At the HSEsol level, NiRuCaSi2 (space group I-4m2) shows a density of states within about 0.4 eV of the Fermi level of 0.264 states/eV per atom.

At the r2SCAN+rVV10 level, the In3NiPd(10-10) surface (space group P-3m1) (film 11.5 angstroms in thickness) shows a work function of 4.52 eV.

According to vdW-DF3-opt2, Co3Sc6As2P (space group C2) has a density of states within about 0.4 eV of the Fermi level of 0.718 states/eV per atom and an energy of mixing from Sc2CoAs and Sc2CoP in the Amm2 structure of 2.721 meV/atom.

At the r2SCAN+D4 level, a neutral Ba vacancy (6-fold site) in Ba2AuCu (space group Amm2) (24-atom cell, from the pure elements) (remark: doubtful: it includes the strain energy of another functional's geometry) shows a formation energy of 1.74 eV.

According to DFT (PBEsol), SnTiSrBaO6 (space group F-43m) (remark: doubtful: the cell and its end members may not have kept one structure) has an energy of mixing from Ba2TiSnO6 and Sr2TiSnO6 in the Fm-3m structure of 4.017 meV/atom.

According to r2SCAN+SOC, MoN2 (space group P-6m2) has a volume of 9.4 Å³/atom.

At the revTPSS level, SnGe3Te4 (space group Amm2) shows a density of states within about 0.4 eV of the Fermi level of 0.258 states/eV per atom.

At the r2SCAN+rVV10+SOC level, the Pd2Pt3Ba8(110) surface (space group C2/m) (film 22.9 angstroms in thickness) shows a density of states within about 0.2 eV of the Fermi level of 0.502 states/eV per atom.

According to optB88-vdW, VZn2O4 (space group C2/m) has a density of states within about 0.2 eV of the Fermi level of 0.376 states/eV per atom, a spin polarisation near the Fermi level of 100 % and a largest spin moment on one atom of 0.981 μB.

At the DFT (PBEsol) level, the (100) surface of Zr4PtCu (space group I422) (10.0 Å film) shows a surface energy of 1.99 J/m2.

At the r2SCAN meta-GGA level, the Ni3PtCo2(0001) surface (space group R-3m) (film 6.2 angstroms in thickness) shows a work function of 4.74 eV.

According to DFT (PBEsol), Ga substituting for Al (site 1 of 2) in TiCoAl (space group P63/mmc) (1 in 12) (remark: doubtful: the average over energy may be far from the value at the Fermi level itself, and can even change the other way) has a density of states within about 0.4 eV of the Fermi level of 0.379 states/eV per atom.

According to rVV10, the (10-10) surface of ZrCoZn (space group P-62m) (11.7 Å film) has a computed band gap of 0.00 eV.

At the r2SCAN meta-GGA level, Mg4GaSn (space group P4/mmm) shows an elastic constant C33 of 80.56 GPa, an elastic constant C44 of 31.22 GPa, a Poisson's ratio (Hill average) of 0.245, a longitudinal speed of sound in a polycrystal of 5.036 km/s, a transverse speed of sound in a polycrystal of 2.925 km/s and an elastic Debye temperature of 335.2 K.

According to N12-SX, the SrSiAs2(110) surface (space group I-42d) (film 10.1 angstroms in thickness) has a computed band gap of 1.84 eV.

According to HISS, GaMg3 (space group Pm-3m) has a density of states within about 0.2 eV of the Fermi level of 0.328 states/eV per atom and a mean Fermi velocity of 11.56 10⁵ m/s.

According to r2SCAN+rVV10, the NiPtHf2Si2(11-20) surface (space group R3m) (film 8.3 angstroms in thickness) has an electron affinity of 3.99 eV.

According to PET-OMAD-S (machine-learned potential), a neutral lanthanum self-interstitial in Y4La (space group R-3m) (supercell of 35 atoms, under yttrium-rich conditions) has a formation energy of 0.04 eV.

According to r2SCAN+rVV10, a substitutional aluminum impurity at the indium site in β-InSe (1 of 16 replaced) has a substitution energy of -0.34 eV.

At the HSE06 hybrid DFT level, the Ga2La5(100) surface (space group Ibam) (film 7.9 angstroms in thickness) (remark: doubtful: it includes the strain energy of another functional's geometry) shows a surface energy of 0.96 J/m2.

At the DFT (PBEsol) level, neutral nitrogen in an interstitial position in AgPd2Sr5 (space group Fmmm) (pure-element reservoirs, 32-atom supercell) (remark: doubtful: it relaxed to a cell whose proportions differ from the given one's by over 8%) shows a formation energy of -0.61 eV.

According to DFT-LDA, the Ni3Pd(010) surface (space group C2/m) (film 5.2 angstroms in thickness) has a work function of 4.60 eV.

At the HSE06 hybrid DFT level, a substitutional selenium impurity at the arsenic site (site 2 of 4) in Al3Ga2InAs6 (space group R3) (1 of 24 replaced) shows a computed widest gap near the Fermi level of 1.554 eV and a computed gap between filled and empty levels of 0.000 eV.

At the r2SCAN meta-GGA level, the ordered ScTe0.5S0.5(11-20) surface (space group P6_3/mmc) (film 9.5 angstroms in thickness) shows a mean distance to the nearest neighbour of 2.590 Å, a distance between the film's outermost nuclei of 8.438 Å and a shortest distance between two atoms of 2.462 Å.